First-principles data

Formula; Symmetry; Theory; Result
ordered Sr0.5Ca0.5Al2O4; Imm2, #44; r²SCAN; "G 54.0 GPa; Young's modulus E 137 GPa; Poisson's ratio (μ) 0.26; density 3.40 g/cm3; bulk modulus (K) 95.9 GPa; universal elastic anisotropy (A_U) 0.13"
K2AuAsS4; P21/m, #11; r2SCAN+rVV10 shifted to the HSE06 gap; "theoretical absorption onset relative to the band gap 0.33 eV; absorption threshold for vertical transitions at α = 10 μm⁻¹ 3.58 eV; direct contribution to the absorption coefficient at 589 nm 0.95 per μm; photovoltaic efficiency limit of a 0.5 μm film from direct optical transitions 19.0 %"
BaIrZnIn2 intermetallic; P4/mmm, #123; r²SCAN; "electron occupation of the 5s subshell per indium atom 1.4; In 5s-band center vs. E_F (occupied states) -5.84 eV; electron occupation of the 5p subshell per indium atom 2.4; In 5p-band center vs. E_F (occupied states) -2.73 eV"
YRh4Sn; F-43m; r²SCAN; "electron occupation of the 5p subshell per tin atom 2.5; Sn 5p-band center vs. E_F (occupied states) -3.83 eV"
Th(CO3)2; C2/c, #15; r²SCAN; "average atomic basin volume of thorium from Bader analysis 16.6 Å³; average atomic basin volume of carbon from Bader analysis 3.1 Å³; average atomic basin volume of oxygen from Bader analysis 13.9 Å³"
silver gold bromide (Ag3Au2Br8); P-1, #2; r2SCAN+rVV10; "average atomic basin volume of silver from Bader analysis 20.5 Å³; average atomic basin volume of gold from Bader analysis 22.7 Å³; average atomic basin volume of bromine from Bader analysis 30.0 Å³"
barium zirconium tungsten nitride (Ba2ZrW2N6); R-3m, #166; r²SCAN; "N quadrupolar coupling magnitude 2.56 MHz; highest ν_NQR(N) 2.37 MHz"
strontium iodide (SrI2); Pbca, #61; r2SCAN+rVV10; "m*_h,a 0.84 m_e; hole effective mass along [001] 9.6 m_e; hole effective mass along [010] 11 m_e"
manganese aluminum germanide (MnAlGe); Amm2, #38; r²SCAN; "average atomic basin volume of manganese from Bader analysis 14.8 Å³; average atomic basin volume of aluminum from Bader analysis 10.9 Å³; average atomic basin volume of germanium from Bader analysis 22.6 Å³"
CH6N2OS; P21/c; HSE06; theoretical VBM–CBM gap 4.9 eV
K2CoCr4O14·2H2O; P-1, #2; r2SCAN+U; "valence-band separation E_v1 − E_v2 within the VBM spin channel 0.11 eV; splitting between the highest spin-up and highest spin-down valence states 0.33 eV"
Y4Bi2AsTe; P2/m; r2SCAN+rVV10; "450 nm reflectance 38 %; 550 nm reflectance 35 %; 633 nm reflectance 35 %; 650 nm reflectance 35 %"